First-principles data

- HfF4(100), ligand transfer F* + B(CH3)3 → CH3* + BF(CH3)2, which hands CH3 to a top Hf atom (originally bonded to 6 F), 1.52 nm² cell: rev-vdW-DF2//r2SCAN+rVV10 (remark: r2SCAN+rVV10 missed its lab check on barriers) reaction barrier with respect to the adsorbed reactant 0.52 eV, relative energy of the transition state, with the separated reactants as zero 0.29 eV, reverse barrier height referenced to the adsorbed products 0.17 eV, Ea,overall (largest rise from any state to a later one, incl. desorption) 0.96 eV
- methyl-terminated amorphous SiO2 with residual OH (2.8 Si-CH3 and 1.4 OH per nm²), a model of SiOCH, reaction O-H* + MoCl5 → O-MoCl4* + HCl at a full inhibitor layer of bis(dimethylamino)dimethylsilane (bound by SiMe2(NMe2)2 + H* → SiC4H12N* + C2H7N; 0.7 per nm²), cell footprint 1.45 nm²: r2SCAN+rVV10 (remark: not checked against measurements; its electronic state is in doubt; one patch of a glass that a learned potential made; the adsorbed precursor is ionized, so this holds only at about one per cell; the slab may have a lower form) energy barrier with respect to the adsorbed state 2.39 eV
- Si(110), with one H on each top Si atom, reaction Si-H* + SiH3Cl → Si-SiH2Cl* + H2, 1.25 nm² cell: r2SCAN+rVV10 (remark: this method missed its lab check on barriers) energy barrier with respect to the adsorbed state 2.13 eV, transition-state level, with the zero of energy at the separated reactants 1.92 eV
- amorphous MoO3 with 4.1 OH/nm² (model of the native oxide on Mo), reaction O-H* + MoF6 → O-MoF5* + HF, cell footprint 1.46 nm²: optB88-vdW//r2SCAN+rVV10 (remark: r2SCAN+rVV10 missed its lab check on barriers; a higher saddle may lie on the way; an unconfirmed saddle; one patch of a glass that a learned potential made) energy barrier with respect to the adsorbed state 1.10 eV, transition-state level, with the zero of energy at the separated reactants 0.76 eV
- otherwise hydrogen-covered (000-1) face of 4H-SiC with bilayer steps, reaction H(g) + Cl* → HCl(g) (abstraction by a radical) at a surface Si atom at a step's edge, Si-H at a neighbouring site, 2.62 nm² periodic surface cell: ωB97M-V//r2SCAN+rVV10 (remark: r2SCAN+rVV10 missed its lab check on barriers) activation energy with respect to the adsorbed reactant 0.74 eV, ΔE‡ measured from the infinitely separated reactants 0.76 eV, Eb,rev referenced to the adsorbed products 0.47 eV, Ea,overall incl. desorption (largest energy increase from any state to a later one) 0.76 eV
- clean W(110) surface, reaction MoCl5 → MoCl4* + Cl* at a full inhibitor layer of acetic acid (bound by AcOH → C2H3O2* + ½ H2; 7.4 per nm²), cell footprint 1.48 nm²: rev-vdW-DF2//r2SCAN+rVV10 (remark: not checked against measurements; from a constrained structure, not a true saddle; the adsorbed precursor is ionized, so this holds only at about one per cell; the inhibitors move aside, over an unknown barrier) energy barrier with respect to the adsorbed state 4.24 eV
- fivefold-coordinated site on GaF3(01-12), ligand transfer F* + SiCl4 → Cl* + SiFCl3, which hands Cl to a top Ga atom (originally bonded to 5 F), simulation cell with a 2.01 nm² cross-section parallel to the surface: HSE06-D3(BJ)//r2SCAN+rVV10 (remark: r2SCAN+rVV10 missed its lab check on barriers) reaction barrier with respect to the adsorbed reactant 0.36 eV, relative energy of the transition state, with the separated reactants as zero -0.27 eV, reverse barrier height referenced to the adsorbed products 0.65 eV, Ea,overall (largest rise from any state to a later one, incl. desorption) 0.39 eV
- amorphous Al2O3 with 7.2×10¹⁴ OH/cm², reaction SiMe3(NEt2) → SiMe3* + NEt2* (SiMe3(NEt2) = (diethylamino)trimethylsilane), cell footprint 1.11 nm²: optB88-vdW//r2SCAN+rVV10 (remark: r2SCAN+rVV10 missed its lab check on barriers; one patch of a glass that a learned potential made; the slab has a lower form) energy barrier with respect to the adsorbed state 1.59 eV, transition-state level, with the zero of energy at the separated reactants 0.32 eV
- clean Cu(111) surface, reaction HfCl4 → HfCl3* + Cl* at a full inhibitor layer of acetylacetone (enol) (bound by Hacac → C5H7O2* + ½ H2; 2.7 per nm²), less one molecule per cell,, cell footprint 1.48 nm²: rev-vdW-DF2//r2SCAN+rVV10 (remark: not checked against measurements; its electronic state is in doubt) energy barrier with respect to the adsorbed state 1.06 eV
- LaF3(0001) surface, ligand transfer F* + SiBr4 → Br* + SiFBr3, which hands Br to a top La atom (originally bonded to 9 F), simulation cell with a 1.33 nm² cross-section parallel to the surface: r2SCAN+rVV10 (remark: this method missed its lab check on barriers) reaction barrier with respect to the adsorbed reactant 0.31 eV, relative energy of the transition state, with the separated reactants as zero -0.36 eV, reverse barrier height referenced to the adsorbed products 1.09 eV, Ea,overall (largest rise from any state to a later one, incl. desorption) 0.67 eV
- otherwise H-covered Si(111), reaction Cl* + H* → HCl(g) (recombinative desorption) at two neighbouring top atoms (Si-Cl and Ge-H), 1.15 nm² cell: RPBE//r2SCAN+rVV10 (remark: r2SCAN+rVV10 missed its lab check on barriers; a state with two lone dangling bonds may have a lower, spin-polarized form; the saddle may be that of another motion) activation energy 2.40 eV, Eb,rev referenced to the adsorbed products 0.03 eV, Ea,overall incl. desorption (largest energy increase from any state to a later one) 2.45 eV
- Ge(100)(2×1) with two Cl atoms per dimer (one on each Ge), etch step (*Ge)2(*GeCl)GeCl + NH3(g) → (*Ge)2(*GeCl)Ge(NH2) + HCl(g) (NH3 replacing Cl), computational cell spanning 1.28 nm² in the surface plane: r2SCAN+rVV10 (remark: this method missed its lab check on barriers; the saddle may be that of another motion) reaction barrier measured from the adsorbed initial state 0.85 eV, transition-state energy minus the sum of the isolated reactant energies 0.43 eV, activation energy Ea of the reverse reaction from an intermediate 0.09 eV, effective activation energy Ea,eff (largest rise from any state to any subsequent state, desorption included) 1.03 eV
- clean GaAs(001)-c(4×4)α surface, reaction CBr4(g) → CBr3* + Br* (dissociative adsorption; CBr3 goes to the As atom and Br to the Ga atom) at the two atoms of one dimer (bare Ga and bare As), central dimer of the block, 1.28 nm² surface cell: rev-vdW-DF2//r2SCAN+rVV10 (remark: r2SCAN+rVV10 missed its lab check on barriers) activation energy with respect to the adsorbed reactant 0.27 eV, ΔE‡ measured from the infinitely separated reactants -0.44 eV, reverse reaction barrier 1.39 eV, maximum uphill energy along the reaction pathway, from any state to any later one 0.27 eV
- clean Ru(0001) surface, reaction CCTBA → Co2(CO)6* + C6H10* (CCTBA = dicobalt hexacarbonyl tert-butylacetylene), cell footprint 1.01 nm²: r2SCAN+rVV10 (remark: this method missed its lab check on barriers; a higher saddle may lie on the way; crowded by its periodic images; the adsorbed molecule has a nearly broken bond; the saddle covers only part of the step; the saddle may be that of another motion) energy barrier with respect to the adsorbed state 0.49 eV
- bare GaN(10-10), etch step CH3Cl(g) → CH3 (on 1 N) + Cl (on 1 Ga) (CH3Cl breaking its C-Cl bond), 0.99 nm² cell: HSE06-D3(BJ)//r2SCAN+rVV10 (remark: not checked against measurements) reaction barrier measured from the adsorbed initial state 1.57 eV, transition-state energy minus the sum of the isolated reactant energies 0.74 eV, activation energy of the reverse reaction 3.30 eV
- amorphous MgSiO3 network, reaction Mg-O + HF → Mg-F + H-O of one molecule with one Mg-O bond, at one 3.05 Å bond picked as typical, with the attacked Mg bonded to 5 O, and the leaving O to 2 Si at angles of 77° and 149° to the bond: r2SCAN on r2SCAN+rVV10 geometries (remark: barely checked against measurements; a learned potential made the glass; other bonds change too; probably about 0.2 eV too low, to judge by coupled cluster on molecules; the search is unsure in glasses with a metal; the attacked bond doesn't fully break) activation barrier ΔE‡ referenced to the molecule's most stable precursor state at the bond 1.09 eV
- H-passivated Si(001)-(2×1) with one P atom immediately below the reaction site, reaction H* + H* → H2(g) (recombinative desorption) at the two atoms of one dimer (Si-H and Si-H), cell cross-section 2.36 nm² parallel to the surface: r2SCAN+rVV10 (remark: this method missed its lab check on barriers) activation energy 2.30 eV, Eb,rev referenced to the adsorbed products 1.05 eV
- a-InGaZnO4 surface, OH coverage 6.9 nm⁻², reaction O-AlEt2* + H2O → O-AlEt(OH)* + C2H6 (co-reactant's ligand exchange; following O-H* + AlEt3 → O-AlEt2* + C2H6; the grafted Al is bonded to one O and one OH of the surface), cell cross-section 1.16 nm² parallel to the surface: rev-vdW-DF2//r2SCAN+rVV10 (remark: r2SCAN+rVV10 missed its lab check on barriers; one patch of a glass that a learned potential made; the reference surface relaxed to a lower form) activation energy with respect to the adsorbed reactant 0.71 eV, ΔE‡ measured from the infinitely separated reactants 0.02 eV, Eb,rev referenced to the adsorbed products 1.03 eV
- amorphous HfO2 with 6.7×10¹⁴ OH/cm², reaction C5H9O2* + H* → tBuCOOH at a full inhibitor layer of pivalic acid (bound by tBuCOOH + OH* → C5H9O2* + H2O; 3.3 per nm²), cell footprint 1.19 nm²: r2SCAN+rVV10 (remark: this method missed its lab check on layers' densities and losses; from a constrained structure, not a true saddle; one patch of a glass that a learned potential made) activation barrier 0.87 eV
- clean hexagonal La2O3(0001) surface, etch step HBr(g) → Br (on 2 La) + H (on 1 O) (HBr splitting its H-Br bond, starting over La and O), simulation cell with a 1.20 nm² cross-section parallel to the surface: r2SCAN+rVV10 (remark: not checked against measurements; no saddle was found; the barrier from the intact adsorbed state is unknown) reaction barrier with respect to the path's starting point 0.00 eV
- a-Si3N4 with an areal density of 4.3 per nm² for NH2 and 4.3 per nm² for NH, reaction N-H* + MoO2(acac)2 → N-MoO2(acac)* + Hacac (MoO2(acac)2 = bis(acetylacetonato)dioxomolybdenum) at a full inhibitor layer of acetic acid (bound by AcOH + NH2* → C2H3O2* + NH3; 4.3 per nm²), less one molecule per cell,, cell footprint 1.16 nm²: optB88-vdW//r2SCAN+rVV10 (remark: not checked against measurements; crowded by its periodic images; its edge-sharing tetrahedra may be unusually reactive; one patch of a glass that a learned potential made; the slab has a lower form) energy barrier with respect to the adsorbed state 1.56 eV
- clean Al(111) surface, etch step HF(g) → F (on 1 Al) + H (on 3 Al) (HF breaking its H-F bond), simulation cell with a 1.10 nm² cross-section parallel to the surface: RPBE//r2SCAN+rVV10 (remark: not checked against measurements) reaction barrier with respect to the adsorbed reactant 0.45 eV, relative energy of the transition state, with the separated reactants as zero 0.40 eV, Ea,rev 1.23 eV
- InF3(01-12), ligand transfer F* + BCl3 → Cl* + BFCl2, which hands Cl to a top In atom (originally bonded to 6 F; already with 1 Cl in place of as many F), 1.17 nm² cell: RPBE//r2SCAN+rVV10 (remark: r2SCAN+rVV10 missed its lab check on barriers) reaction barrier with respect to the adsorbed reactant 1.26 eV, relative energy of the transition state, with the separated reactants as zero 1.05 eV, reverse barrier height referenced to the adsorbed products 1.93 eV, Ea,overall (largest rise from any state to a later one, incl. desorption) 1.26 eV